Calculated properties

| Formula | Symmetry | Theory | Result |
|---|---|---|---|
| Sc2FeAl4Si2 (scandium iron aluminum silicide) | I4/mmm | DFT (r2SCAN) | maximum integrated spin magnetization within an atomic sphere 1.11 μ_B |
| InGa2F9 (indium gallium fluoride) | P321 | DFT (r2SCAN) | Ga 4p orbital occupancy per atom 0.6; mean energy of the filled gallium 4p states measured from the valence band edge -2.90 eV; F 2p orbital occupancy per atom 5.6; mean energy of the filled fluorine 2p states measured from the valence band edge -1.37 eV |
| CaIrZnGa | Amm2 | DFT (r2SCAN) | average volume per atom 19.1 Å³/atom |
| Sr-Pd-Cu compound Sr3PdCu | P21/m | DFT (r2SCAN) | real permittivity ε′ at 633 nm -5.5; ε_2 at 633 nm 10 |